compound; space group; system; method; remark; result
alpha-GaN; -; B dopant on a Ga site paired with an interstitial Be atom, charge +1, spin 1/2, about Cs symmetry, nucleus: Ga with 4 N at 1.93 to 2.04 Å, 3.25 Å from the atom with the most spin, mean of 2 alike; HSE06; this charge is never the stable one; "nuclear quadrupole coupling constant (NQCC) of gallium-69 18.3 MHz; asymmetry parameter η 0.68; integrated spin magnetization in the atom's Voronoi volume 0.007 electrons; PAW-sphere s spin population of the atom 0.002 electrons; p-orbital spin population in the atom's PAW sphere 0.002 electrons; N_d↑ − N_d↓ in the atom's PAW sphere 0.001 electrons"
beta-Ga2O3; C2/m; Li on Ga's site next to Zr on Ga's site, charge 0, spin 1/2, on the Ga site with 4 O at a mean 1.84 Å and the Ga site with 6 O at a mean 2.00 Å, about C1 symmetry, nucleus: Ga with 4 O at 1.81 to 1.89 Å, 1.89 Å from the atom with the most spin; PBEsol on HSE06 geometries; -; "nuclear quadrupole coupling constant (NQCC) of gallium-69 -20.4 MHz; integrated spin magnetization in the atom's Voronoi volume -0.004 electrons"